Computed values

compound & system & theory & remark & result \\
\hline
Co grain-boundary diffusion in fcc Ir along the Σ5 (210)[001] symmetric tilt boundary & - & PBEsol & the same calculation in r2SCAN missed its lab check & activation enthalpy of diffusion in the [001] direction, including any defect formation enthalpy 2.48 eV; activation enthalpy of diffusion in the [1$\bar{2}$0] direction, including any defect formation enthalpy 3.20 eV; minimum activation energy over directions, referenced to bulk diffusion -1.88 eV; segregation-corrected activation energy difference, Q$_{gb}$ + E$_{seg}$ − Q$_{bulk}$ (easiest direction) -2.09 eV \\
Sn diffusion in bulk bcc Mo & - & RPBE & the same calculation in r2SCAN missed its lab check & activation energy for diffusion (including any defect formation energy) 3.71 eV \\
Mg diffusion along the Σ7 (321)[-111] symmetric tilt grain boundary in fcc Al & - & r2SCAN & this method missed its lab check & activation enthalpy of diffusion in the [$\bar{1}$11] direction, including any defect formation enthalpy 1.24 eV; activation enthalpy of diffusion in the [1$\bar{4}$5] direction, including any defect formation enthalpy 1.24 eV \\
Be grain-boundary diffusion in fcc Rh along the Σ5 (210)[001] symmetric tilt boundary & - & PBEsol & the same calculation in r2SCAN missed its lab check & activation enthalpy of diffusion in the [001] direction, including any defect formation enthalpy 1.84 eV; activation enthalpy of diffusion in the [1$\bar{2}$0] direction, including any defect formation enthalpy 2.56 eV; minimum activation energy over directions, referenced to bulk diffusion -1.52 eV; segregation-corrected activation energy difference, Q$_{gb}$ + E$_{seg}$ − Q$_{bulk}$ (easiest direction) -2.79 eV \\
chlorine interfacial diffusion at the coincidence-lattice interface of Mo(110) against N-terminated WC-type TaN(0001) & coincidence-site match of 15:14 surface cells, θ = 0.4°, TaN strain 1.4%, -0.7% & PBEsol & the same calculation in r2SCAN missed its lab check; an idealized interface & activation enthalpy of diffusion in the [$\bar{1}$11] direction, including any defect formation enthalpy 3.64 eV; activation enthalpy of diffusion in the [1$\bar{1}$2] direction, including any defect formation enthalpy 2.79 eV; minimum activation energy over directions, referenced to bulk diffusion -0.38 eV; segregation-corrected activation energy difference, Q$_{gb}$ + E$_{seg}$ − Q$_{bulk}$ (easiest direction) -1.38 eV \\
Nb transport along the (10$\bar{1}$2)/[1$\bar{2}$10] symmetric tilt grain boundary in hexagonal close-packed Ru & - & PBEsol & the same calculation in r2SCAN missed its lab check & activation enthalpy of diffusion in the [1$\bar{2}$10] direction, including any defect formation enthalpy 4.14 eV; activation enthalpy of diffusion in the [10$\bar{1}$$\bar{1}$] direction, including any defect formation enthalpy 4.73 eV; minimum activation energy over directions, referenced to bulk diffusion -1.20 eV; segregation-corrected activation energy difference, Q$_{gb}$ + E$_{seg}$ − Q$_{bulk}$ (easiest direction) -1.82 eV \\
B diffusion along the coincidence interface of Mo(110) with Si-terminated 3C-SiC(111) & coincidence-site match of 6:5 surface cells, θ = 19.5°, SiC strain 2.3%, 0.2% & RPBE & the same calculation in r2SCAN missed its lab check; an idealized interface; some host atoms leave their sites in the lowest form & activation enthalpy of diffusion in the [$\bar{1}$11] direction, including any defect formation enthalpy 0.98 eV; activation enthalpy of diffusion in the [1$\bar{1}$2] direction, including any defect formation enthalpy 1.74 eV; minimum activation energy over directions, referenced to bulk diffusion -0.22 eV; segregation-corrected activation energy difference, Q$_{gb}$ + E$_{seg}$ − Q$_{bulk}$ (easiest direction) -2.11 eV \\
Ti diffusion along the coincidence interface of Rh(111) with N-terminated TiN(111) & matched at 16:13 surface cells, rotated by 13.9°, TiN strained by -0.4% and -0.4% & RPBE & the same calculation in r2SCAN missed its lab check; an idealized interface & activation enthalpy of diffusion in the [$\bar{1}$01] direction, including any defect formation enthalpy 2.11 eV; activation enthalpy of diffusion in the [1$\bar{2}$1] direction, including any defect formation enthalpy 2.11 eV; minimum activation energy over directions, referenced to bulk diffusion -1.35 eV; segregation-corrected activation energy difference, Q$_{gb}$ + E$_{seg}$ − Q$_{bulk}$ (easiest direction) -2.55 eV \\
H diffusion along the coincidence interface of Cu(111) with Ru(0001) & 13:12 surface unit cells, twist angle 16.1°, in-plane strain in Ru of -2.7% and -2.7% & RPBE & the same calculation in r2SCAN missed its lab check; an idealized interface & activation enthalpy of diffusion in the [$\bar{1}$01] direction, including any defect formation enthalpy 0.30 eV; activation enthalpy of diffusion in the [1$\bar{2}$1] direction, including any defect formation enthalpy 0.30 eV; minimum activation energy over directions, referenced to bulk diffusion -0.01 eV; segregation-corrected activation energy difference, Q$_{gb}$ + E$_{seg}$ − Q$_{bulk}$ (easiest direction) -0.40 eV \\
H diffusion in the Cu bulk & - & r²SCAN+rVV10 & the same calculation in r2SCAN missed its lab check & activation energy for diffusion (including any defect formation energy) 0.38 eV \\
F diffusion along the coincidence interface of Rh(111) with bcc Ta(110) & matched at 6:5 surface cells, rotated by 19.5°, Ta strained by -0.4% and -2.4% & PBEsol & the same calculation in r2SCAN missed its lab check; an idealized interface; the defect probably lies lower away from the interface & activation enthalpy of diffusion in the [$\bar{1}$01] direction, including any defect formation enthalpy 0.51 eV \\
H grain-boundary diffusion in fcc Au along the Σ5 (210)[001] symmetric tilt boundary & - & PBEsol & the same calculation in r2SCAN missed its lab check & activation enthalpy of diffusion in the [001] direction, including any defect formation enthalpy 0.15 eV; activation enthalpy of diffusion in the [1$\bar{2}$0] direction, including any defect formation enthalpy 0.18 eV; minimum activation energy over directions, referenced to bulk diffusion 0.03 eV; segregation-corrected activation energy difference, Q$_{gb}$ + E$_{seg}$ − Q$_{bulk}$ (easiest direction) -0.35 eV \\
O diffusion along the Σ5(310)[001] symmetric tilt GB in bcc W & - & PBEsol & the same calculation in r2SCAN missed its lab check & activation enthalpy of diffusion in the [001] direction, including any defect formation enthalpy 0.90 eV; activation enthalpy of diffusion in the [1$\bar{3}$0] direction, including any defect formation enthalpy 1.45 eV; minimum activation energy over directions, referenced to bulk diffusion 0.70 eV; segregation-corrected activation energy difference, Q$_{gb}$ + E$_{seg}$ − Q$_{bulk}$ (easiest direction) -1.96 eV \\